Ba3 Hf2 O9 Sn1 [Pmmm, No. 47], at the lattice parameters of Ba$_{3}$Ti$_{2}$SnO$_{9}$ by vdW-DF2 → calculated energy gap 2.2 eV
Ag2 H6 Li1 [P321, No. 150] by SevenNet-0 (machine-learned potential) (remark: doubtful: it relaxed to a cell whose proportions differ from the given one's by over 8%) → heat of formation 0.1 eV per atom
Hf1 O4 Zr1 [I4$_{1}$/a, No. 88], (001) plane strained biaxially by +3% by r2SCAN → calculated smallest direct gap 4.304 eV
Ag1 Cu2 Sn1 [F-43m, No. 216] by PET-OMat-S (machine-learned potential) → lowest optical-branch frequency at the BZ center (negative for an imaginary mode) 91.61 cm-1
alpha-quartz SiO$_{2}$ [P3$_{2}$21, No. 154], (0001) plane strained biaxially by -0.8% by r2SCAN → strain energy 0.740 meV/atom, avg. in-plane stress (+ = tension) -0.728 GPa
8H-ZnS [P63mc] by GLLB-SC → calculated smallest direct gap 3.764 eV [measured: band gap 3.83 eV (8H)]
Co1 Fe1 Ni1 Pt1 [Pmmm, No. 47], (001) plane strained biaxially by -0.75% by EAM (force field) → strain energy 0.580 meV/atom, avg. in-plane stress (+ = tension) -1.051 GPa
As1 Ga5 P4 [R3m, No. 160], [1-100] axis strained uniaxially by +0.8% by PBEsol → V/N 21 Å³ per atom
Fe5Co3PtNi [Amm2], -1% biaxial strain in the (001) plane by PBE → magnetic moment 1.9 μB per atom
Co2 Fe5 Ni1 Pt2 [P4/mmm, No. 123] by r2SCAN → magnetic moment 2.0 μB per atom
Al1 Ga3 P4 [P-43m, No. 215], (001) plane strained biaxially by -1.2% by r2SCAN → V/N 20 Å³ per atom
O4 Sb1 Ta1 [Cmmm, No. 65] by B3LYP → calculated energy gap 2.2 eV [measured: O4 Sb1 Ta1 (phase not stated): band gap 3.7 eV (powder)]